A (110)-oriented surface of Cs2Ni3S4 (#69) (10.1 Å film) was studied in HISS, where its magnetic moment per atom equals 0.11 Bohr magnetons per atom. The (10-11) surface of Cu3Al2 (R-3m) (9.3 Å film) was studied in DFT (PBEsol) (remark: doubtful), where its electronic density of states near the Fermi level (within about 0.2 eV) equals 0.329 states/eV per atom. The (010) surface of K2HgCl4 (C2/m) (10.4 Å film) was studied in hybrid DFT (HSE06), where its surface energy γ equals 0.06 J m-2. A neutral Sb-site vacancy (7-fold site) in Ba7Sb4O (#12) (36-atom cell, from the pure elements) was studied in PET-OMat-S (machine-learned potential), where its formation enthalpy equals 2.89 eV. Ca3Au9Sn2 (#12) was studied in DFT (PBEsol) (remark: doubtful: it relaxed to a cell whose proportions differ from the given one's by over 8%), where its electronic density of states near the Fermi level (within about 0.4 eV) equals 0.379 states/eV per atom. Within DFT (PBEsol), a neutral Ag-site vacancy (site 1 of 3) in LaAg5Zn7 (#5) (26-atom cell) is found to have an electronic density of states near the Fermi level (within about 0.4 eV) of 0.385 states/eV per atom. A substitutional Ni impurity at the Cu site in Cu2ZnSiS2Se2 (#5) (1 in 8) was studied in hybrid DFT (HSE06) (remark: doubtful), where its theoretical widest gap in the density of states around EF equals 1.790 eV. PdNi5Te4Se4 (#44) was studied in mBEEF (remark: doubtful: it includes the strain energy of another functional's geometry), where its enthalpy of formation equals -0.27 eV per atom. Within hybrid DFT (HSE06), Mg2TeO5 (C2/c) is found to have a theoretical widest gap in the density of states around EF of 4.535 eV and a theoretical gap between the highest occupied and lowest unoccupied levels of 4.535 eV. A substitutional Sc impurity at the Hf site (6-fold site) in Hf2Rh (#227) (1 in 16) was studied in hybrid DFT (HSE06), where its electronic density of states near the Fermi level (within about 0.4 eV) equals 0.673 states/eV per atom. A (100)-oriented surface of KNaSmNbO5 (#129) (5.6 Å film) was studied in DFT (PBEsol), where its maximum local spin moment equals 4.898 μ_B. The (110) surface of MoPt2Ag (P4/mmm) (7.9 Å film) was studied in r²SCAN+SOC, where its surface energy γ equals 2.18 J m-2.